First-principles data

With PET-MAD, by heating in classical dynamics, we obtain for trigonal copper telluride (Cu15Te8) in P3m1, no. 156 (temperature: 800) a transition temperature Ttr for the first symmetry change of the mean structure (uMLIP molecular dynamics) of 100 K.
With PET-MAD, by heating in classical dynamics, we obtain for monoclinic Pt3Si (temperature: 1600) a transition temperature Ttr for the first symmetry change of the mean structure (uMLIP molecular dynamics) of 550 K.